DFT results

Within r²SCAN, the ruthenium tantalum oxide Ru4Ta3O14 (P4_2/mnm) is found to have a bulk modulus of 257 GPa.

NaSr2Th2Os6Si6 (I4/mmm) was studied in r²SCAN, where its mean surface energy of the equilibrium shape equals 0.66 J/m², its share of the equilibrium shape on its main form of face equals 74 %, its flatness of the equilibrium shape equals 5.3, its elongation of the equilibrium shape equals 1, its sphericity of the equilibrium shape equals 0.61 and its formation energy of a 5 nm particle equals -0.482 eV per atom.

A (100)-oriented surface of lithium niobium selenide Li3NbSe4 (Pna2_1) was studied in r²SCAN, where its ionization energy equals 5.80 eV.

NaYSiO4 (Pnma) was studied in PBEsol, at the ground state's structure, where its estimated depth of Ce³⁺'s 5d level below the conduction band equals 0.10 eV.

Within r²SCAN, a (100)-oriented surface of rubidium tungsten oxide Rb2WO4 (C2/m) is found to have a surface energy of 0.23 J/m2.

Mg3In2Si3O12 (Pnma) was studied in PBEsol, where its theoretical least direct gap equals 3.56 eV.

Within r²SCAN, Cs11La13N2Se3S20 (P1) is found to have an electronic permittivity by r2SCAN of 4.75.

Sr4Ca6(O2)(PO4)6 (P-1) was studied in r²SCAN, where its volume equals 13.0 Å³/atom.

Within r²SCAN+rVV10, MgNi8Zn10Ga2Ge3 (Cm) is found to have a net magnetic moment of 0.00 μB/atom.

Within r²SCAN+rVV10, La5Zn3P3O5Br2 (R-3m) is found to have a volume of 20.2 Å³/atom.

Within HSE06, V3S4 (C2/m) is found to have a theoretical least direct gap of 0.41 eV.

the lithium cadmium aluminum telluride LiCd2AlTe4 (I-4) was studied in r²SCAN, where its density equals 4.93 g/cm³, its energy above competing phases equals 3 meV/atom and its cohesive energy equals 2.76 eV/atom.